First-principles data

ZrRhPdAg [Pmmm, No. 47] by PBEsol → atomic volume 15.9 Å^3/atom
Ca2Ga4SnGe [Cmmm] by LDA (remark: doubtful: it includes the strain energy of another functional's geometry) → E_form -0.35 eV/atom